Ca3MgTi2O8 in P21/c, monoclinic by r2SCAN meta-GGA → crystal density 3.14 g/cm3, energy above the convex hull of competing phases 37 meV per atom, cohesive energy of the solid 6.17 eV/atom
SrMg2As2 in P63/mmc by r2SCAN meta-GGA → crystal density 3.77 g/cm3, energy above the convex hull of competing phases 37 meV per atom, cohesive energy of the solid 3.31 eV/atom
BiGaO3 in R-3, rhombohedral by vdW-DF3-opt2 → crystal density 7.51 g/cm3, energy above the convex hull of competing phases 81 meV per atom
Mo5TcGe6Si6 in P2/c by r2SCAN meta-GGA → crystal density 7.32 g/cm3, energy above the convex hull of competing phases 18 meV per atom, cohesive energy of the solid 5.07 eV/atom, DOS(E_F) 0.12 per eV per atom
Mg3ZnTe4 in I-42m by r2SCAN+rVV10 → crystal density 4.19 g/cm3, energy above the convex hull of competing phases 12 meV per atom, cohesive energy of the solid 3.02 eV/atom
PdAuRe2N4 in Pm, monoclinic by r2SCAN meta-GGA → crystal density 13.10 g/cm3, energy above the convex hull of competing phases 197 meV per atom, cohesive energy of the solid 5.13 eV/atom, DOS(E_F) 0.27 per eV per atom
Cd9In14GeS32 in R3m by r2SCAN meta-GGA → crystal density 4.77 g/cm3, energy above the convex hull of competing phases 27 meV per atom, cohesive energy of the solid 3.30 eV/atom
Ca3AuN in Pm-3m, cubic by GGA-PBEsol → crystal density 5.08 g/cm3, energy above the convex hull of competing phases 32 meV per atom, DOS(E_F) 0.49 per eV per atom
Mn2TiGe in Fm-3m by r2SCAN meta-GGA → crystal density 6.83 g/cm3, energy above the convex hull of competing phases 160 meV per atom, cohesive energy of the solid 4.03 eV/atom, DOS(E_F) 0.56 per eV per atom
GaTaW8Se3S15 in P-3m1 by r2SCAN+rVV10 → crystal density 7.43 g/cm3, energy above the convex hull of competing phases 39 meV per atom, cohesive energy of the solid 5.59 eV/atom
TaGa2Al in I-4m2, tetragonal by r2SCAN meta-GGA → crystal density 9.28 g/cm3, energy above the convex hull of competing phases -13 meV per atom, cohesive energy of the solid 4.60 eV/atom, DOS(E_F) 0.14 per eV per atom
MgWN2 in P-6m2, hexagonal by r2SCAN meta-GGA → crystal density 10.07 g/cm3, energy above the convex hull of competing phases 21 meV per atom, cohesive energy of the solid 5.87 eV/atom
LiMoN2 in R3m, rhombohedral by r2SCAN meta-GGA → crystal density 5.65 g/cm3, cohesive energy of the solid 4.82 eV/atom, DOS(E_F) 0.59 per eV per atom
eta-MgZn2 by r2SCAN meta-GGA → crystal density 5.38 g/cm3, energy above the convex hull of competing phases -21 meV per atom, cohesive energy of the solid 1.71 eV/atom, DOS(E_F) 0.21 per eV per atom; vs measured: MgZn2 (η', distorted Ni2In (B8_2) type, P21/m): density 4.34 g/cm³ (density from lattice constants, precipitate in Al-Zn-Mg alloy, electron diffraction)
PdBi3 in Im-3 by r2SCAN meta-GGA → crystal density 10.09 g/cm3, energy above the convex hull of competing phases 26 meV per atom, cohesive energy of the solid 2.87 eV/atom, DOS(E_F) 0.50 per eV per atom
SnSi23 in P3m1 by r2SCAN meta-GGA → crystal density 2.56 g/cm3, energy above the convex hull of competing phases 28 meV per atom, cohesive energy of the solid 4.58 eV/atom
ThCr2Si2-type LaCo2P2 by r2SCAN meta-GGA → crystal density 6.64 g/cm3, energy above the convex hull of competing phases -8 meV per atom, cohesive energy of the solid 5.04 eV/atom, DOS(E_F) 0.49 per eV per atom
Bi4B6O15 in C2/c by r2SCAN meta-GGA → crystal density 7.35 g/cm3, energy above the convex hull of competing phases 1 meV per atom, cohesive energy of the solid 5.67 eV/atom
xenotime-type gadolinium arsenate by r2SCAN meta-GGA → crystal density 6.04 g/cm3, energy above the convex hull of competing phases -198 meV per atom, cohesive energy of the solid 5.61 eV/atom
Co2HfGe in Cmcm, orthorhombic by r2SCAN meta-GGA → crystal density 10.83 g/cm3, energy above the convex hull of competing phases 47 meV per atom, cohesive energy of the solid 5.36 eV/atom
Ba3SiO4 in I4/mcm by r2SCAN meta-GGA → crystal density 5.51 g/cm3, energy above the convex hull of competing phases 130 meV per atom, cohesive energy of the solid 5.52 eV/atom, DOS(E_F) 0.11 per eV per atom
Ti3S4 in P-3m1, trigonal by r2SCAN+rVV10 → crystal density 3.80 g/cm3, energy above the convex hull of competing phases 90 meV per atom, cohesive energy of the solid 5.45 eV/atom, DOS(E_F) 0.28 per eV per atom; vs measured: Ti3S4 (R-3m): density 3.82 g/cm³ (X-ray density, X-ray powder diffraction)
beryllium silicate in R-3, rhombohedral by r2SCAN meta-GGA → crystal density 2.97 g/cm3, energy above the convex hull of competing phases -15 meV per atom, cohesive energy of the solid 6.39 eV/atom; vs measured: density 2.96 g/cm³ (phenacite, 298 K, X-ray diffraction)
CsPaAsP in R-3m, rhombohedral by r2SCAN meta-GGA → crystal density 6.06 g/cm3, energy above the convex hull of competing phases 9 meV per atom, cohesive energy of the solid 4.35 eV/atom